Computed values

When cleavage of fluorine from surface-bound Al(CH3)F2, with Al(CH3)F and F both staying adsorbed, on NiAl(100) terminated by aluminum is calculated with optB88-vdW//rev-vdW-DF2 (remark: this method puts whole depositions too far uphill), the reaction energy (each species adsorbed separately) is 0.12 eV.